Simulation summary

- NaBaTiBiO6 (space group No. 216), at 12 GPa: PBE+U (remark: doubtful) directionally averaged hole effective mass (harmonic mean) 1.274 m0
- WNbAl10 (space group No. 149): PET-OMat-S (machine-learned potential) VRH shear modulus G 90.93 GPa, Hill-averaged Young's modulus 213.8 GPa, elastic stiffness coefficient c11 211.8 GPa, elastic stiffness coefficient c12 45.62 GPa, elastic stiffness coefficient c13 60.78 GPa, elastic stiffness coefficient c33 232.6 GPa